Task: estimate the r2SCAN+rVV10 result for orthorhombic AuAsSe (space group Pca2<sub>1</sub>) (T = 600 K).
Answer: median group velocity v<sub>g</sub> of the heat carriers in the direction of maximum thermal conductivity 1.7 km s⁻¹ and median relaxation time τ of the heat carriers in the direction of maximum thermal conductivity 15 ps

Q: What does r2SCAN+rVV10 give for HfGeTe4 (space group Cmc21) (at 300 K)?
A: The median group velocity of heat-carrying phonons along the direction of lowest thermal conductivity is 1.1 km s⁻¹ and the κ-weighted median phonon lifetime for transport along the least conductive direction is 89 ps.